Tl2O (R-3m, #166), sheet, layer count 4 | LDA | calculated Eg (direct) 0.642 eV
MgPbS2 (C2/m), (100) surface, 5.6 Å film | r²SCAN+rVV10 | calculated Eg (direct) 2.561 eV
AgAsS (Pnma, #62) | HISS | calculated Eg (direct) 1.008 eV
NbTl2CsTe4 (I-42m, #121), (001) surface plane, thickness t = 9.0 Å | HSE06 | calculated Eg (direct) 2.481 eV
Hg2CdS2Se (Cmc21, #36), (010) surface plane, thickness t = 7.3 Å | PBEsol | calculated Eg (direct) 0.915 eV
Mo2SeTe3 (P2/m, #10), sheet, layer count 4 | HSE12 | calculated Eg (direct) 1.567 eV
Cd2RaP2 (I4/mmm, #139) | HSE06 | calculated Eg (direct) 1.077 eV
Hg2CdSeTe2 (Imm2, #44), (100) surface plane, thickness t = 9.0 Å | HISS+SOC | calculated Eg (direct) 1.432 eV
Lu2O2Se (P-3m1), (11-20) surface, 3.7 Å film | HSE06 | calculated Eg (direct) 3.147 eV
Ge2Si (P-3m1, #164) | MS1 | calculated Eg (direct) 0.813 eV
SnBa2Te3 (C2/c, #15), (001) surface plane, thickness t = 9.0 Å | HISS | calculated Eg (direct) 2.471 eV
AuCaSb (P63mc, #186), (11-20) surface plane, thickness t = 7.0 Å | TASK | calculated Eg (direct) 0.816 eV